{"formula": "BiSbTe3", "sg": "R3m", "xc": "rev-vdW-DF2", "heat of formation [eV per atom]": -0.18}